| Compound | Space group | Case | Theory | Result |
|---|---|---|---|---|
| 2H-tin disulfide | - | 2D sheet, 4 layers | revPBE+D3(BJ) | CBM effective mass 0.40 m_e |
| Hf1 S1 Se1 | No. 156 | 2D sheet, 4 layers | PBEsol | IP 5.7 eV |
| antimony (Sb) | - | thin film exposing the (0001) face, about 15 Å thick, with Bi for the outermost Sb | PBE | workfunction 3.4 eV |
| antifluorite sodium selenide | - | (110) surface, 9.7 Å film | HSE06@PBE | calculated min. direct gap 2.959 eV |